{"formula": "gaseous ScBr", "case": "name: scandium monobromide", "xc": "binary-encounter-Bethe (BEB) theory on G0W0 levels//ωB97X-D3(BJ)", "remark": "not checked against measurements; a ground state's spin is unsure", "total electron-impact ionization cross section at the peak [Å²]": 9.89, "E(σ_max) for electron-impact ionization [eV]": 54}
{"formula": "β-Si3N4(0001) surface terminated with 6.0 F and 6.0 NH per nm²", "case": "etch step (*N)SiF3 + Cl(g) → *N• + SiClF3(g) (Cl• breaking the last Si-N back bond, from the Si side; once the site has reacted with 2 HF), periodic surface cell, 1.50 nm² in area", "xc": "transition-state theory on RPBE//r²SCAN+rVV10", "remark": "r2SCAN+rVV10 missed its lab check on barriers; semilocal DFT tends to lower or remove radicals' barriers", "log10 k_ads→TS (s⁻¹) at 25 °C, adsorbed state as reactant": 6.9, "log10 k_ads→TS (s⁻¹) at 250 °C, adsorbed state as reactant": 9.2}
{"formula": "amorphous Al2O3 surface at a coverage of 7.2 OH per nm²", "case": "surface Al atom (bonded to 4 O, and to N of the adsorbate; 1.7 Å below the adsorbate-free surface's top heavy atom) beside intact adsorbed Mo(NtBu)2(NMe2)2, θ = 0.45 nm⁻²", "xc": "r²SCAN on r²SCAN+rVV10 geometries", "remark": "one small patch, and a learned potential made the glass; the surface is metastable, as it has a lower form; at best metastable, as a reacted form is lower; a bond of the surface opens", "Al Bader charge (ground state) [e]": 2.50, "Bader atomic charge q(Al) in the core-hole final state, hole charge counted [e]": 2.89}
{"formula": "hydroxylated (001) surface of monoclinic HfO2 with 7.6 bridging OH groups per nm²", "case": "C atom (bonded to 3 H and O) of intact adsorbed MeOH, θ = 0.95 nm⁻²", "xc": "PBEsol ΔSCF on r²SCAN+rVV10 geometries", "remark": "its lab check passed, but had no case like this", "C 1s binding energy (referenced to the vacuum level of the adsorbate-free surface, calibrated to one measured line) [eV]": 292.02}
{"formula": "amorphous In-Ga-Zn-O (In:Ga:Zn = 2:1:1)", "case": "O atom (bonded to 1 In, 1 Ga and 1 Zn; 3.94 Å from the defect) at an O vacancy (charge +2; the missing O was bonded to 1 In and 2 Ga; nearest metals Ga at 1.7 Å, Ga at 2.2 Å, In at 2.3 Å, Zn at 3.1 Å and In at 3.3 Å)", "xc": "LAK on r²SCAN geometries", "remark": "such values missed their lab check; a learned potential made the glass; includes a lasting rearrangement of the glass", "¹⁷O quadrupole coupling constant (C_Q) [MHz]": 5.52}
{"formula": "formation of C* and O* from surface-bound CO on the (110) facet of Mo with preadsorbed F at an areal density of 10.7 nm⁻²", "case": "slab area 1.12 × 10⁻¹⁴ cm² per cell", "xc": "harmonic transition-state theory on optB88-vdW//rev-vdW-DF2", "remark": "the same calculation in rev-vdW-DF2 missed its lab check on clean surfaces' barriers; the layer rearranges into a higher form than its reference, and a lower one may exist; the layer has a lower arrangement that the search missed", "log10(k_1/s⁻¹), forward step, T = 200 °C": -1.3, "log10(k_1/s⁻¹), forward step, T = 300 °C": 0.9, "log10(k_1/s⁻¹), forward step, T = 400 °C": 2.5}
{"formula": "B- and P-doped silica glass with B:P:Si = 3:2:14 (simulated as Si28B6P4O75)", "case": "reaction B-O + H2S → B-SH + H-O of one molecule with one B-O bond, single site picked for low TS energy, d(B–O) = 1.37 Å, attacked B coordination 3 O, leaving O coordination 1 B + 1 Si, ∠B–O–Si = 118°", "xc": "PBE0-D3(BJ) on r²SCAN+rVV10 geometries", "remark": "the glass is a bond-switching model; the attacked bond doesn't fully break; a higher saddle may lie on the way", "theoretical band gap E_g at Γ for the transition structure [eV]": 6.85}
{"formula": "monoclinic ZrO2", "case": "N_O-Y_Zr pair, charge -1, spin 1/2, on the O site with 4 Zr at a mean 2.21 Å, about C1 symmetry, nucleus: O with 3 Zr at 2.14 to 2.21 Å and 1 Y at 2.25 Å, 2.75 Å from the atom with the most spin", "xc": "HSE06 hybrid DFT", "remark": "this charge is never the stable one", "¹⁷O principal hyperfine coupling constant (smallest in magnitude) [MHz]": -2.48, "principal component of A(¹⁷O) with the second-largest magnitude [MHz]": -2.69, "¹⁷O principal hyperfine coupling constant (largest in magnitude) [MHz]": -14.7, "core-polarization contribution to the ¹⁷O isotropic hyperfine coupling constant [MHz]": 3.05}
{"formula": "bixbyite In2O3", "sg": "Ia-3", "case": "N on O's site next to interstitial H, net spin 0 μB at charge +2 and 1 μB at charge +1, in a metastable form at charge +2", "xc": "r2SCAN meta-GGA", "remark": "one charge is never the lowest (negative U); one vibration describes it poorly; from an extrapolated curve; such barriers missed their lab check, and real ones can be far lower", "classical barrier for electron capture at charge state +2 (configuration-coordinate diagram) [eV]": 0.36}
{"formula": "O interstitial close to the Si(111)/SiO2 interface", "case": "0.5 Å into the Si from interface 2, bonded to 2 Si at charge 0, bonded to 2 Si at charge -2", "xc": "r2SCAN meta-GGA", "remark": "one site in one model; one charge is only metastable; its depth differs with its charge; the same calculation in HSE06 missed its lab check", "thermodynamic transition level ε(0/-2) relative to the Si valence band maximum [eV]": 2.29}
{"formula": "Ge(100)-(2×1):H,SH (one of each per dimer, SH at the same end of every dimer in a row)", "case": "band of the rock of CH3 bonded to Si (the highest in wavenumber of 3 such; 3 modes per cell) at the reacting site after the step S-H* + SiMe3(NMe2) → S-SiMe3* + HNMe2, computational cell 1.3 nm² in area", "xc": "DFT (PBEsol)", "remark": "not checked against measurements; the product may have lower forms; rough, from few k-points", "integrated IR absorption intensity per cell, summed over both in-plane polarisations [km/mol]": 190}
{"formula": "amorphous gallium zinc oxide with an atomic Ga:Zn ratio of 2:1", "case": "Ga atom (bonded to 4 O; 3.43 Å from the defect) at an O vacancy (charge 0; the missing O was bonded to 2 Ga and 2 Zn; nearest metals Ga at 1.6 Å, Ga at 1.8 Å, Zn at 2.5 Å, Zn at 2.6 Å and Zn at 2.8 Å)", "xc": "r2SCAN meta-GGA", "remark": "not checked against measurements; a learned potential made the glass; with the core hole its sign may differ", "initial-state Ga 1s core-level binding energy shift relative to the Ga average in the defect-free film [eV]": 0.00, "initial-state chemical shift of the Ga 1s XPS binding energy from the same atom's defect-free value [eV]": 0.32}
{"formula": "slab model of the orthorhombic Pca21 HfO2 (111) surface (free-standing, 6 cation layers)", "case": "polarization axis c, 1×2 in-plane supercell with 2 H⁺ bound to the negatively poled face and 2 OH⁻ to the positively poled face, 1 Si replacing Hf per 90 Å² in the latter's outermost cation layer", "xc": "r²SCAN on r²SCAN+rVV10 geometries", "remark": "not checked against measurements", "energy of solution of silicon from α-cristobalite, releasing monoclinic HfO2 [eV per Si]": 0.617}
{"formula": "MgZnO2 (Pmc2₁) containing 6.6×10²⁰ cm⁻³ Si dopants on Zn sites (Si occupancy of 3.12% of the Zn sites)", "case": "neutral dopants arranged periodically in an ordered alloy, fixed undoped r2SCAN cell, without spin-orbit interaction", "xc": "TASK on r²SCAN geometries", "remark": "not checked against measurements", "E_V(doped) − E_V(undoped) with the host cores aligned [eV]": 0.020, "retained spectral weight at the valence band maximum (VBM) [%]": 89, "silicon character of the valence band edge [%]": 0.0, "CBM energy of the doped crystal relative to the pristine CBM, after alignment at the host cores [eV]": -0.145, "spectral weight retained by the conduction band edge [%]": 98, "Si character at the bottom of the conduction band [%]": 0.7}
{"formula": "Si(100)-(2×1) with a monolayer of hydrogen (one H on every dimerized Si)", "case": "reaction Si-H* + Cu(hfac)(vtms) → Si-Cu(vtms)* + Hhfac (ligand exchange on a hydrogen-ended surface; vtms = vinyltrimethylsilane), simulation box cross-sectional area: 1.18 nm2", "xc": "rev-vdW-DF2//r²SCAN+rVV10", "remark": "not checked against measurements", "adsorption energy prior to reaction (negative values indicate binding) [eV]": -0.76, "overall reaction energy ΔE (isolated reactants → isolated products) [eV]": 0.63, "energy of reaction ΔE_r at the most favourable site studied (reactants and products both separated) [eV]": 0.54, "E(adsorbed products before desorption) − E(separated reactants) [eV]": 0.03, "energy required to desorb the gaseous product [eV]": 0.60}
{"formula": "single Zn adatom at a square-microfacet (A-type) step on the Os(0001) surface", "xc": "RPBE", "step-foot site energy referenced to the terrace [eV]": -0.868}
{"formula": "Ta_5/ML-WS2 (ML = monolayer)", "case": "minimum-energy configuration found, non-reacted with the surface", "xc": "DFT (PBEsol)", "remark": "the same calculation in r2SCAN+rVV10 missed its lab check; the intact adatom is only metastable", "per-atom dissociation energy of the supported cluster into isolated adatoms [eV]": 3.26}
{"formula": "Ru", "sg": "P63/mmc", "case": "Cl-O pair (Cl off-centre on a vacant Ru site and interstitial O), 96-site supercell, 2.18 Å apart, sharing no host neighbours, Cl beside 3 Ru, O beside 3 Ru", "xc": "RPBE on rescaled r²SCAN geometries", "remark": "not checked against measurements; may include binding to the vacancy beside Cl; the interaction reaches far, so further shells and periodic images may matter", "binding energy E_b (positive values indicate an attractive interaction) [eV]": 1.404}
{"formula": "α-quartz SiO2", "sg": "P3221", "case": "Zr on Si's site next to interstitial Li, net spin 0 μB at charge +1 and 1 μB at charge 0", "xc": "r2SCAN meta-GGA", "remark": "from an extrapolated curve; such barriers missed their lab check, and real ones can be far lower", "classical barrier for electron capture at charge state +1 (configuration-coordinate diagram) [eV]": 0.01, "Marcus electron-capture barrier, q = +1 [eV]": 0.00}
{"formula": "β-Ga2O3", "case": "point defect P_O, O site, CN = 3 (Ga), d_avg = 1.91 Å, M = 0 μB (q = +3), 1 μB (q = +2), metastable at q = +3", "xc": "HISS", "remark": "it has rearranged away from the named sites; one charge is never the lowest (negative U); one vibration describes it poorly; the host also self-traps holes; such values missed their lab check", "emission FWHM at 0 K for hole capture in charge state +2 [eV]": 0.40}
{"formula": "B1 PbS", "case": "point defect Sb_Pb", "xc": "r²SCAN+rVV10 with HSE06 band edges", "remark": "a further charge may be stable; this method missed its lab check", "q_max (stable charge states) [e]": 1, "lowest stable net charge [e]": 0.00}
{"formula": "In3AlAs4", "sg": "P-43m", "case": "Pt on In's site, an ordered alloy, with the pure elements as reservoirs", "xc": "HSE06 hybrid DFT", "remark": "a hybrid suits this metal reservoir poorly; not checked against measurements", "formation energy with the Fermi level at midgap [eV]": 1.56, "favoured charge state with the Fermi energy at the middle of the band gap [e]": 0.00, "defect formation energy of the +1 charge state for E_F at the valence band edge [eV]": 1.34, "defect formation energy of the 0 charge state for E_F at the valence band edge [eV]": 1.56, "defect formation energy of the -1 charge state for E_F at the valence band edge [eV]": 2.19}
{"formula": "antipolar orthorhombic (Pbca) Hf0.5Zr0.5O2 with Al on 12.5% of the cation sites and W on 6.25% of the cation sites", "case": "stress-free, one quasi-random Hf13Zr13Al4W2O64 cell", "xc": "DFT (PBEsol)", "remark": "not checked against measurements", "shortest pseudocubic lattice parameter [Å]": 4.959, "median of the three pseudocubic lattice parameters [Å]": 5.014, "longest pseudocubic lattice parameter [Å]": 5.182}
{"formula": "unsupported 6-cation-layer ZrO2 (101) slab cleaved from the tetragonal P42/nmc phase", "case": "orientation given for a 3.6 × 3.6 × 5.2 Å bulk cell, uncapped, beryllium doping in the second cation plane, 1 Be in place of Zr with 1 oxygen vacancy per 45 Å² cell", "xc": "r²SCAN+rVV10", "remark": "not checked against measurements; the doped film is only metastable", "solution energy per Be, taking up wurtzite BeO and giving off monoclinic ZrO2 [eV per Be]": 1.808, "vacuum-level step change ΔΔE_vac (doped minus undoped, dopant side minus opposite side) [eV]": -0.92}
{"formula": "isolated C adatom on a 1T-SnS2 monolayer", "xc": "r²SCAN+rVV10", "remark": "this method missed its lab check on barriers; the adatom is metastable, as it's lower once it enters or rearranges the surface; it may sink or react before it hops; may depend on the cell and k-mesh; assumes that the spin changes freely along the path", "hopping diffusion barrier E_hop along the lowest-barrier direction [eV]": 1.522}
{"formula": "cubic Al", "sg": "Fm-3m", "case": "vacancy-mediated migration of Hf, Al-site substitutional–vacancy pair, vacancy also on the Al site", "xc": "r2SCAN meta-GGA", "magnetic moment of Hf at the transition state [Bohr magnetons]": 0, "V_rel (saddle point) [Å³]": 1.8, "minimum Hf-Al distance at the transition state [Å]": 2.71}
{"formula": "amorphous indium zinc oxide with an atomic In:Zn ratio of 2:1", "case": "O atom (neighbours Zn at 1.96 Å (which has 4 O), Zn at 2.01 Å (4 O), Zn at 2.09 Å (3 O), In at 2.11 Å (5 O); 2.73 Å from the defect) at an O vacancy holding one H (charge -1; as H on metal; the missing O was bonded to 2 In and 2 Zn; nearest metals Zn at 1.8 Å, In at 1.8 Å, Zn at 2.3 Å, In at 2.3 Å and Zn at 3.3 Å)", "xc": "HSE06 on r²SCAN geometries", "remark": "such values missed their lab check; a learned potential made the glass; the structure isn't a minimum in HSE06; it may ionize in a larger cell; metals trap two of the electrons, and in HSE06 such forms are almost never as stable as charge +1", "¹⁷O quadrupole coupling constant (C_Q) [MHz]": 1.35, "quadrupole asymmetry parameter η": 0.41}
{"formula": "amorphous GeSe", "case": "reaction Ge-Se + HF → Ge-F + H-Se of one molecule with one Ge-Se bond, at one 2.4 Å bond picked as typical, with the attacked Ge bonded to 4 Se, and the leaving Se to 2 Ge at an angle of 98° to the bond, in the product", "xc": "r²SCAN+rVV10", "remark": "a learned potential made the glass", "r(Ge_attacked–Se_leaving) [Å]": 3.31, "Ge–F_mol distance at the attacked Ge [Å]": 1.79, "d(F_molecule–H_transferred) [Å]": 2.51, "Se···H distance (leaving atom to transferred atom) [Å]": 1.48}
{"formula": "cubic La2O3", "sg": "Ia-3", "case": "point defect C_La, Wyckoff position 24d, coordinated by 6 O at an average distance of 2.45 Å", "xc": "DD-RSH-CAM", "remark": "r2SCAN misplaces the host's 4f levels; a lower state may be missing; the host's gap may be too wide; this method missed its lab check", "(1-/1+) transition level above the valence band [eV]": 4.63, "(1-/1+) transition level below the conduction band [eV]": 1.58}
{"formula": "reaction CH3C(O)O* + O* → CH2C(O)O* + OH* on the Rh(100) surface", "xc": "optB88-vdW//rev-vdW-DF2", "remark": "the same calculation in rev-vdW-DF2 missed its lab check", "E_TS − E_IS, with the reactants adsorbed separately as the initial state [eV]": 1.02}
{"formula": "ordered Hf0.5Zr0.5O2", "sg": "Pc", "case": "H_i-H_i pair, polar orthorhombic phase, Hf and Zr in alternate (001) planes, charge -2, C1 symmetry, local vibrational mode: the 2nd highest of 6", "xc": "r2SCAN meta-GGA", "isotope shift of the harmonic frequency on replacing both H atoms of the defect with D [cm⁻¹]": -451.5, "harmonic H/D frequency ratio with both H atoms of the defect replaced by D": 1.402}
{"formula": "rutile SnO2", "sg": "P42/mnm", "case": "Ta_Sn-V_Sn pair, charge -2, spin 1/2, about C1 symmetry, nucleus: Sn with 6 O at 1.97 to 2.10 Å, 5.07 Å from the atom with the most spin", "xc": "HSE06 hybrid DFT", "N↑ − N↓ in the atom's Voronoi cell [electrons]": 0.000}